We ran r2SCAN+rVV10 on the (10-10) surface of scandium monotelluride [P6_3/mmc] and found that its surface energy is 0.74 J/m².